When the etch step NF3(g) → F (on 1 Ru) + NF2 (on 1 Ru) (NF3 breaking its N-F bond) on bare Ru(10-10) (0.92 nm² cell) is calculated with rev-vdW-DF2//r2SCAN+rVV10 (remark: not checked against measurements; its electronic state is in doubt; r2SCAN+rVV10's magnetism here may be an artefact), the reaction energy (from the separated reactants to the product) is -3.10 eV.
When MoOF4_ads + BH2_ads → MoOF3_ads + BH2F_ads over Mo(110) is calculated with rev-vdW-DF2 (remark: this method puts whole depositions too far uphill), the reaction energy (each species adsorbed separately) is -0.32 eV.